Calculated properties

| compound | system | functional | remark | Pt 4f7/2 BE (vs. EF, one-point calibration to experiment) [eV] | Pt 4f7/2 core-level shift with respect to the substrate line [eV] |
|---|---|---|---|---|---|
| bare Pt(111) | surface Pt atom (bonded to 9 Pt, and to C of the adsorbate; 0.2 Å above the adsorbate-free surface's top heavy atom) beside the adsorbed product of the step GaMe3 → GaMe2* + Me*, coverage 0.94 per nm² | PBEsol ΔSCF on r2SCAN+rVV10 geometries | its lab check passed, but had no case like this; the program warned about the relaxation's electronic state; the product may have lower forms | 71.40 | 0.34 |